r2SCAN gives Ca₂RhRuSi₂ (P4̄m2, #115) a shear modulus of 53.8 GPa, an elastic modulus (E) of 132 GPa, a Poisson's ratio of 0.22, a density ρ of 4.77 g/cm^3, a modulus of hydrostatic compression of 70.2 GPa and a universal anisotropy index (5G_V/G_R + K_V/K_R − 6) of 1.2.
r2SCAN predicts that RhAuIn2 (P4/mmm) has a shear modulus of 19.8 GPa, an elastic modulus (E) of 56.4 GPa, a Poisson's ratio of 0.43, a density ρ of 12.1 g/cm^3, a modulus of hydrostatic compression of 126 GPa and a universal anisotropy index (5G_V/G_R + K_V/K_R − 6) of 1.1.
r2SCAN gives Co₃Si₂Zr (P6/mmm, #191) a shear modulus of 144 GPa, an elastic modulus (E) of 355 GPa, a Poisson's ratio of 0.23, a density ρ of 7.14 g/cm^3, a modulus of hydrostatic compression of 218 GPa and a universal anisotropy index (5G_V/G_R + K_V/K_R − 6) of 0.05.
r2SCAN predicts that AlInZr₂ (P4/mmm, #123) has a shear modulus of 56.6 GPa, an elastic modulus (E) of 144 GPa, a Poisson's ratio of 0.27, a density ρ of 6.54 g/cm^3, a modulus of hydrostatic compression of 104 GPa and a universal anisotropy index (5G_V/G_R + K_V/K_R − 6) of 0.88.